DFT results

Task: estimate the r2SCAN result for the Zn-vacancy pair (Zn_In–Va_In) in c-In2O3 (remark: the host may rearrange around Zn_In–v_In(+2); the host may rearrange around Zn_In–v_In(+1)).
Answer: (+1/+2) defect level above the top of the valence band -0.16 eV